DFT results

Within DFT (PBEsol), a Cs4RhCuC4(11-20) slab (space group P-3m1) (5.6 Å slab) is found to have a conduction band minimum below the vacuum level of 0.76 eV. Within revPBE, WIr3O8 (space group R-3) is found to have a DOS within ~0.4 eV of E_F of 0.317 states/eV per atom. Within PBE+D3, a neutral bismuth monovacancy (V_Bi) in bismuth selenobromide (BiSeBr) (space group Pnma) (relative to the pure elements, supercell of 24 atoms) (remark: doubtful: it includes the strain energy of another functional's geometry) is found to have an E_f of 2.73 eV. An isolated sheet of SbNbS4 (space group P2/m) (2 monolayers) was studied in DFT (PBE), where its vacuum work function equals 5.60 eV. The (11-20) surface of cobalt aluminide (CoAl) (space group R-3m) (5.4 Å slab) was studied in DFT (PBEsol) (remark: doubtful: it includes the strain energy of another functional's geometry), where its surface energy σ equals 2.06 J/m2. Within r2SCAN meta-GGA, a w-aluminum nitride(11-20) slab (4.7 Å slab) (remark: doubtful: it includes the strain energy of another functional's geometry) is found to have a surface energy σ of 2.58 J/m2. TaZrTe2S2 (space group P2/m) was studied in PET-OMat-S (machine-learned potential) (remark: doubtful: it includes the strain energy of another functional's geometry), where its formation energy from the elements equals -0.91 eV/atom. TiGeO4 (space group Cmmm) was studied in MACE-MPA-0+D3(BJ) (machine-learned potential), where its formation energy from the elements equals -2.54 eV/atom.